First-principles data

With r2SCAN, we obtain for ordered Hf0.5Zr0.5S2 (P21/c, No. 14) (remark: doubtful: it includes the strain energy of another functional's geometry) an E − E(P-4m2) of -164.5 meV/atom.

Calculations on HfSnO4 (Cmmm, No. 65) with MACE-MPA-0 (machine-learned potential) yield an E − E(P-4m2) of -93.86 meV/atom.

With PBEsol, we obtain for GeZrO4 (P21/c, No. 14) (remark: doubtful: it includes the strain energy of another functional's geometry) an E − E(P-4m2) of -146.9 meV/atom.

With PBEsol+U, we obtain for ordered Hf0.5Ti0.5O2 (I41/a, No. 88) an E − E(P-4m2) of -94.56 meV/atom.

Calculations on M'-YTaO4 with MS2 (remark: doubtful: it includes the strain energy of another functional's geometry) yield an E − E(P-4m2) of -225.9 meV/atom.

With PBE, we obtain for ordered Zn0.5Cd0.5Te (R3m, No. 160) (remark: doubtful: it includes the strain energy of another functional's geometry) an E − E(P-4m2) of 6.33 meV/atom.

With MACE-MPA-0 (machine-learned potential), we obtain for ordered Hf0.5Zr0.5O2 (I41/a, No. 88) an E − E(P-4m2) of -0.73 meV/atom.

With MACE-MPA-0+D3(BJ) (machine-learned potential), we obtain for ScTaO4 (C2/c) an E − E(P-4m2) of -77.99 meV/atom.

Calculations on ordered Mg0.5Zn0.5O (P3m1, No. 156) with LDA+U yield an E − E(P-4m2) of -14.44 meV/atom.

Calculations on ordered Hf0.5Zr0.5Se2 (Cmmm, No. 65) with SCAN yield an E − E(P-4m2) of -173.5 meV/atom.

With PBEsol, we obtain for ordered Cd0.5Zn0.5Se (R3m, No. 160) an E − E(P-4m2) of 11.18 meV/atom.

Calculations on Cd2SeTe (P3m1) with PBE yield an E − E(P-4m2) of 6.35 meV/atom.